Nb on Hf's site near the interface of monoclinic HfO2(001) on amorphous SiO2, 1.0 Å into the monoclinic HfO2 from interface 2, at a site bonded to 7 O / TASK (remark: one site in one model; the same calculation in HSE06 missed its lab check) / effective correlation energy U_eff at charge state 0 0.64 eV
abstraction Rh(EtCp)(CO)2(g) + OH(g) → Rh(cyclo[C(CH<sub>2</sub>CH<sub>2</sub>)CHCHCHCH])(CO)<sub>2</sub>(g) + H<sub>2</sub>O(g) / ωB97X-D3(BJ) / activation entropy at 298 K and 1 bar relative to the separated reactants on the doublet surface -149.0 J/(mol K) / zero-point energy correction to the activation enthalpy from separated reactants (doublet pathway) -5.4 kJ mol⁻¹
gaseous SeCl(NEt2), name: chloro(diethylamido)selenium / binary-encounter-Bethe (BEB) theory on G0W0 levels//ωB97X-D3(BJ) (remark: not checked against measurements) / Maxwellian electron-impact ionization rate coefficient at T<sub>e</sub> = 2 eV 7.1e-16 m³/s / Maxwellian electron-impact ionization rate coefficient at T<sub>e</sub> = 3 eV 5.2e-15 m³/s / Maxwellian electron-impact ionization rate coefficient at T<sub>e</sub> = 5 eV 3.2e-14 m³/s / Maxwellian electron-impact ionization rate coefficient at T<sub>e</sub> = 10 eV 1.6e-13 m³/s
the third transition state in the aqueous oxidation of the In-P bond of In(OH)2(H2O)-PH2 (a cluster model of InP) by H2O2, 1 further explicit water, etchant at 1 mol/L, multistep oxidation; at this point: 2 H transfers / B3LYP-D4/C-PCM / indium–phosphorus separation along the bond to the leaving group 2.587 Å / magnitude of the unstable-mode frequency 813 cm⁻¹